DFT results

- inverse Heusler Mn2CoSi [F-43m]: DFT-PBE (remark: doubtful) lattice constant a 5.621 Å
- ordered SnS1.75Se0.25 [R3m]: DFT-PBE lattice constant a 7.522 Å, lattice constant c 18.20 Å